Computed values

When dissociative ionization of gaseous Al(SiH$_3$)Cl by electron impact to give AlCl + SiH$_3$⁺ + 2 e⁻ is calculated with ωB97M-V//ωB97X-D3(BJ) (remark: not checked against measurements), the thermodynamic energy threshold E$_{thr}$ at 0 K is 8.85 eV.
We ran r²SCAN+rVV10//rev-vdW-DF2 on OSiO surface species on an Al$_3$Ti(110) slab with aluminum termination (remark: the same calculation in rev-vdW-DF2 missed its lab check; the surface itself rearranges) and found that its formation energy referenced to gas-phase H$_2$O, SiH$_4$ and H$_2$ is -2.89 eV.
We ran LAK + Boltzmann transport with a constant mean free path on D019 Ir$_3$W (DFT-r2SCAN optimised crystal structure) (remark: not checked against measurements) and found that its transverse Lorentz-force magnetoresistance Δρ/ρ (mean over three axes, B × MFP = 100 T nm) is 0.89 %, its transverse Lorentz-force magnetoresistance Δρ/ρ (mean over three axes, B × MFP = 1000 T nm) is 26 %, its orbital Δρ$_∥$/ρ$_0$ averaged over three axes at Bℓ = 100 T·nm is 0.25 % and its orbital Δρ$_∥$/ρ$_0$ averaged over three axes at Bℓ = 1000 T·nm is 5.9 %.
We ran a mean-field microkinetic model on rev-vdW-DF2 (worse than guessing on published processes) on two-step (AB) thermal ALD of Rh on single-crystal Rh(111), A = RhCl3, B = NH3 (doses: 10 Pa for 2 s then 100 Pa for 10 s, with 5 s purges) (remark: this model missed its lab check; depends on steps whose barriers are unknown; no growth of Rh; that may be false, as this functional puts deposition too far uphill; not yet steady; growth may be false, as a reactant would probably just condense) and found that its net Rh deposition per ALD cycle at 200 °C is 0.039 atoms/nm².
When the gas-phase reaction Ba(NEt2)2 → Ba(NEt2) + NEt2 is calculated with PBE0-D3(BJ) (remark: not checked against measurements), the ΔH$_{diss}$(298 K) of the bond is 253.5 kJ/mol and the reaction entropy change at 298 K, 1 bar is 184 J/(mol K).
When an isolated pair of neutral Y and Zr atoms (lowest electronic state found) is calculated with scalar-relativistic r²SCAN, the highest occupied molecular orbital energy at a separation of 0.3 Å is -4.25 eV, the highest occupied molecular orbital energy at a separation of 0.35 Å is -1.02 eV, the highest occupied molecular orbital energy at a separation of 0.4 Å is -2.86 eV, the highest occupied molecular orbital energy at a separation of 0.45 Å is -5.07 eV, the highest occupied molecular orbital energy at a separation of 0.5 Å is -5.49 eV and the highest occupied molecular orbital energy at a separation of 0.6 Å is -4.92 eV.
We ran PBEsol ΔSCF on r²SCAN+rVV10 geometries on a C atom (in C8H13Pt; bonded to 3 H and C) of reacted Pt(MeCp)Me3 (split into C8H13Pt (on Si) and CH3 (on Si)) on clean NiSi(010) slab (Miller indices referred to the Pnma cell with b shortest) (coverage = 0.89/nm2) (remark: not checked against measurements; the thin slab distorts; the surface is metastable, as it has a lower form; other products may be lower; the hole is probably overscreened in this small cell; a charge-transfer final state, so the main line may lie higher) and found that its core-level C 1s binding-energy shift (relative to C bonded to 3 H and C in gaseous Pt(MeCp)Me3, after adding the adsorbate-free surface's work function) is -0.29 eV.
When a Si dangling bond (backed by two Ge and one Si) near the interface of HfO2/SiO2 on Si0.75Ge0.25(001) strained to Si (0.6 Å into the Si0.75Ge0.25 from interface 4, the lower (001) face of Si0.75Ge0.25 against SiO2, total charge 0, reaction: Si• + H2O → Si-OH + H) is calculated with RPBE (remark: one path at one site in one model; the released atom ends up bonded, not free; may include a change elsewhere in the stack; not checked against measurements), the barrier for the forward reaction is 1.18 eV, the reverse reaction barrier is 1.05 eV and the total-energy change from initial to final state is 0.13 eV.
We ran r²SCAN on an Al-for-Ti substitution in rutile (O$_2$Ti) (in the q = -1 charge state) and found that its ⟨q$_{Bader}$⟩ over 6 O atoms at 1.9 Å from the defect centre is -1.27 e, its ⟨q$_{Bader}$⟩ over 2 Ti atoms at 2.9 Å from the defect centre is 2.34 e, its ⟨q$_{Bader}$⟩ over 4 O atoms at 3.5 Å from the defect centre is -1.17 e, its ⟨q$_{Bader}$⟩ over 3 Ti atoms at 3.5 Å from the defect centre is 2.33 e and its ⟨q$_{Bader}$⟩ over 2 O atoms at 5.4 Å from the defect centre is -1.17 e.
When initially bare GaAs(110), after adsorbing 4.4 HF per nm² (1.35 nm² cell) is calculated with r²SCAN+rVV10, the avg. Bader partial charge prior to modification, surface As binding 1 added H is -0.63 e, the q_As from Bader analysis, averaged over surface As with 1 bonded added H, after modification is -0.30 e, the mean As–Ga back-bond length before modification, for back bonds that stay intact, surface As bonded to 1 of the added H is 2.435 Å and the mean As–Ga back-bond length after modification, intact back bonds of surface As bonded to 1 added H is 2.444 Å.
We ran ωB97M-V without VV10//ωB97X-D3(BJ) on gaseous Te(tBu)F (name: (tert-butyl)fluorotellurium) (remark: not checked against measurements) and found that its mean electronic polarisability at zero frequency is 13.6 Å³.
When a free-standing 0.42 nm diameter [100] nanowire of SiTi (Pnma, No. 62) (6-atom Ti$_3$Si$_3$ repeat unit) is calculated with r²SCAN (remark: this method missed its lab check on elements' work functions; partly reconstructed from the ideal cut; magnetic here, unlike the bulk, perhaps spuriously; counted from a Fermi level inside its gap), the work function Φ is 4.23 eV.
We ran r²SCAN on a N–Sn defect pair (N$_{Ge}$–Sn$_{Ge}$) in Ge (at the measured lattice, charge +1, atom: N with 3 Ge at 2.09 to 2.10 Å and 1 Sn at 2.29 Å, part of the defect) and found that its ground-state Bader charge of N is -1.34 e.
We ran optB88-vdW//rev-vdW-DF2 on the H$_2$O + I → HI + OH reaction with all species adsorbed on Mo(110) (remark: not checked against measurements) and found that its reaction energy with each species adsorbed separately is 0.98 eV.
We ran HSE on wurtzite-type Al$_{0.75}$Sc$_{0.25}$N with magnesium substituted on 4.17% and zirconium on 4.17% of the cation sites (0 GPa, Al$_{32}$Sc$_{12}$Zr$_2$Mg$_2$N$_{48}$ quasirandom supercell, single configuration) (remark: this method missed its lab check) and found that its computed energy band gap (counting any defect levels) is 4.22 eV.
When TaRh2 (Pnma) (r2SCAN structure, axes b < a < c) is calculated with HSE, the Sharvin conductance per unit area through the (111) plane is 0.269 ×10¹⁵ S/m².
We ran r²SCAN+rVV10 on the reaction Si-C + H2O → Si-OH + H-C of one molecule with one Si-C bond in amorphous hydrogenated silicon carbonitride (a-SiCN:H) containing 21 at.% hydrogen (Si$_{46}$N$_{32}$C$_{26}$H$_{28}$ model) (at one 1.92 Å bond picked as typical, with the attacked Si bonded to 1 H, 1 N and 2 C, and the leaving C to 4 Si at angles of 97°, 111° and 119° to the bond, before the molecule comes) (remark: the glass is a bond-switching model) and found that its atoms-in-molecules (AIM) charge on the Si undergoing attack is 2.80 e and its atoms-in-molecules (AIM) net charge of the leaving carbon is -2.66 e.
When an I atom (bonded to Hf) of intact adsorbed HfI4 on Ir(111), with a quarter layer of O in fcc hollows (2×2) (coverage 0.98 per nm²) is calculated with r²SCAN ΔSCF on r²SCAN+rVV10 geometries (remark: not checked against measurements; partly dissociated, with a bond stretched by over 18%; at best metastable, as a reacted form is lower; a bond of the surface opens), the I 3d5/2 CLS vs. Hf-bonded I in gas-phase HfI$_4$ (WF of the adsorbate-free surface added) is -1.94 eV, the I 3d5/2 XPS shift due to initial-state effects, relative to Hf-bound I in HfI$_4$ vapor, after adding the work function of the surface without adsorbate is -0.24 eV and the final-state contribution to the I 3d5/2 core-level shift relative to I bonded to Hf in gas-phase HfI$_4$, with the work function of the adsorbate-free surface added is -1.70 eV.
We ran transition-state theory on optB88-vdW//r²SCAN+rVV10 on MoCl5 adsorbed on a full inhibitor layer of hexafluoroacetylacetone (enol) (bound by Hhfac → C5HO2F6* + ½ H2; 2.0 per nm²), less one molecule per cell, on clean (110) facet of W (surface cell area 1.48 nm²) (remark: not checked against measurements; with estimated vibrations) and found that its molecular desorption activation energy from the local Arrhenius slope at 400 °C is 4.99 eV, its log10 of the rate coefficient for molecular desorption in s⁻¹ at 250 °C is -29.4, its log10 of the rate coefficient for molecular desorption in s⁻¹ at 400 °C is -18.7 and its log10 of the rate coefficient for molecular desorption in s⁻¹ at 550 °C is -11.9.
When the reaction Zr* + F* + Sn(acac)2(g) → Zr(acac)* + SnF(acac)(g) at a top Zr atom (originally bonded to 6 F) on a-ZrF$_4$ (1.39 nm² supercell) is calculated with ωB97M-V//r²SCAN+rVV10 (remark: not checked against measurements; one site of one small amorphous model), the energy of reaction for ligand uptake is -0.96 eV.
When an O atom (bonded to 1 In, 1 Ga and 1 Zn; 3.19 Å from the defect) at an O vacancy holding one H (charge -1; as H on metal; the missing O was bonded to 1 In, 1 Ga and 2 Zn; nearest metals Ga at 2.0 Å, In at 2.1 Å, Zn at 2.3 Å, Zn at 2.4 Å and In at 3.6 Å) in a-InGaZnO$_4$ is calculated with HSE06 on r²SCAN geometries (remark: such values missed their lab check; a learned potential made the glass; it may ionize in a larger cell; metals trap two of the electrons, and in HSE06 such forms are almost never as stable as charge +1), the oxygen-17 quadrupolar coupling C_Q is 3.98 MHz.
We ran G₀W₀@r²SCAN + r²SCAN relaxation energies on the W interstitial in orthorhombic N$_5$Ta$_3$ (remark: a lower state may be missing; spin-orbit coupling matters here, and is left out; less sure for a partly filled d or f shell; a charge may not be stable; not converged with the cell's size; not checked against measurements) and found that its (+3/+2) charge transition level above the VBM is 1.29 eV.
We ran transition-state theory on HSE06-D3(BJ)//r²SCAN+rVV10 on the reaction N-H* + SiMe2(NMe2)2 → N-SiMe(NMe2)2* + CH4 (first ligand exchange) on β-phase Si$_3$N$_4$(0001) with surface group densities of 6.0 nm⁻² (NH$_2$) and 6.0 nm⁻² (NH) (1.50 nm² supercell) (remark: r2SCAN+rVV10 missed its lab check on barriers) and found that its log10(k/s⁻¹) from the adsorbed state at 100 °C is -22.7, its log10(k/s⁻¹) from the adsorbed state at 200 °C is -15.4, its log10(k/s⁻¹) from the adsorbed state at 300 °C is -10.7 and its log10(k/s⁻¹) from the adsorbed state at 400 °C is -7.3.
When the reaction Si-H* + MgCp2 → Si-Mg(C5H5)* + CpH (ligand exchange on a hydrogen-ended surface) on Si(111), with one H on each top Si atom (1.15 nm² cell) is calculated with HSE06-D3(BJ)//r²SCAN+rVV10 (remark: its k-points omit Γ, so the gap may be too wide), the computed band gap of the thin slab before the reaction step (surface states included) is 1.85 eV, the highest occupied level of the slab relative to the vacuum level before the reaction is -5.27 eV, the pre-reaction slab LUMO (vs. vacuum) is -3.42 eV, the computed thin-slab band gap including surface states at the transition state is 1.84 eV, the computed electronic gap of the thin slab model with its surface states following the reaction and release of any volatile product is 1.85 eV and the energy of the slab's highest occupied state with respect to vacuum after reaction and desorption of any gaseous byproduct is -4.99 eV.